PBEsol predicts that SnLi7 [P-1, triclinic] has a density of states N(E) averaged over approximately E_F ± 0.2 eV of 0.311 states/eV per atom, a polycrystalline shear modulus in the Voigt-Reuss-Hill approximation of 9.88 GPa, a Hill Young's modulus E_H of 25.51 GPa, a ν_VRH of 0.292, a polycrystalline longitudinal elastic wave velocity v_l of 4.218 km/s and a speed of sound (shear waves, polycrystal) of 2.287 km/s. r2SCANh predicts that Sn3TiSSe7 [Cm] has a computed band gap of 0.56 eV.